Simulation summary

[r2SCAN+U] popovite (Cu₅O₂(AsO₄)₂): maximum local moment m_max = 0.70 Bohr magnetons, magnetic polarization J = 0.00 T, magnetic energy difference ΔE = E_other − EFM (lowest-energy other order) = -11.9 meV per magnetic atom